With PET-OMAD-S (machine-learned potential), we obtain for CsRb4I4Cl (Immm) a shear modulus (Hill average) of 4.80 GPa, a Young's modulus (Hill average) of 12.52 GPa, a highest zone-centre vibration of the computed cell of 100.8 cm⁻¹, an energy of mixing from CsRb4I5 and CsRb4Cl5 in the Immm structure of 11.19 meV/atom, a Poisson's ratio (Hill average) of 0.304 and a longitudinal speed of sound in a polycrystal of 2.172 km/s. With WC, we obtain for Ti2PtPdGa2 (P-6m2) (under 12 GPa) a density of states within about 0.2 eV of the Fermi level of 0.582 states/eV per atom. Calculations on TiIr2 (Cmmm) with SG4 yield a volume of 14.3 Å³ per atom. With DFT (r2SCAN), we obtain for CuAl3As2Se2 (P-4m2) a lowest optical phonon at the zone centre (negative if imaginary) of 61.14 cm⁻¹, a mean electronic relative permittivity of 7.585 and a long-wavelength refractive index (mean over directions) of 2.754.